Computed values

Crystal	Space group	Case	Method	Remark	Result
cubic diamond (C)	-	(As_C + Mg_C) complex, charge 0, spin 1/2, about C3v symmetry, nucleus: C with 3 C at 1.48 to 1.57 Å and 1 Mg at 1.82 Å, 2.48 Å from the atom with the most spin, mean of 3 alike	DD-PBE0 on HSE06 geometries	-	isotropic ¹³C hyperfine coupling a 46.4 MHz; axial ¹³C hyperfine coupling b (A∥ = a + 2b) 16.8 MHz; net spin on the atom (in its Voronoi cell) 0.135 electrons
4H-SiC	P63mc	Sc on Si's site next to interstitial O, 4H polytype, charge 0, spin 1/2, on the quasi-cubic site of Si, about Cs symmetry, nucleus: C with 3 Si at 1.82 to 1.84 Å and 1 Sc at 2.11 Å, 3.18 Å from the atom with the most spin	r²SCAN on HSE06 geometries	in a test radical the isotropic part was over 25% off the all-electron value	isotropic ¹³C hyperfine coupling a 7.47 MHz; axial ¹³C hyperfine coupling b (A∥ = a + 2b) 3.67 MHz